First-principles data

1. Sr2Ag(PO4)2 in C2/m, at 600 K: r2SCAN median phonon MFP for thermal transport 5.7 nm, median speed of heat-carrying phonons 2.6 km/s, median lifetime of the phonons responsible for heat conduction 2.1 ps